Simulation summary

Al$_{2}$CuNi (Cm, monoclinic) by optB86b-vdW → density of states within about 0.4 eV of the Fermi level 0.528 states/eV per atom